{"formula": "tetragonal sodium tetrathiotantalate", "sg": "I-42m, no. 121", "case": "Mg on the Na site (site 1 of 2), 1 in 15", "xc": "HSE06", "computed largest Eg near the Fermi energy [eV]": 3.202, "total magnetic moment per cell [Bohr magnetons]": 1, "largest on-site spin moment [Bohr magnetons]": 0.165}
{"formula": "orthorhombic SnTi2PbO6", "sg": "Amm2, no. 38", "xc": "DD-RSH-CAM", "computed largest Eg near the Fermi energy [eV]": 3.476, "computed energy separation between the highest filled and lowest empty states [eV]": 3.476}